Simulation summary

Task: estimate the TM result for NaCl-type CdTe.
Answer: near-Fermi-level density of states (DOS, window half-width ≈ 0.4 eV) 0.460 states/eV per atom

Q: What does HSE06 give for neutral phosphorus on the iron site (P$_{\mathrm{Fe}}$) in Fe2P-type MnFeP (periodic cell with 27 atoms)?
A: The near-Fermi-level density of states (DOS, window half-width ≈ 0.4 eV) is 0.295 states/eV per atom, the spin polarisation in the vicinity of the Fermi level is 12.98 %, the total magnetization of the cell is 43.03 μ_B and the maximum local spin moment is 3.700 μ_B.

Q: What does BEEF-vdW give for MgPt2Al2 (Pmmn)?
A: The near-Fermi-level density of states (DOS, window half-width ≈ 0.4 eV) is 0.402 states/eV per atom.

Q: What does HISS give for a neutral As-on-Pd antisite (site 3 of 3) in La2Pd4As3Te (P-4m2) (30-atom cell)?
A: The near-Fermi-level density of states (DOS, window half-width ≈ 0.4 eV) is 0.334 states/eV per atom.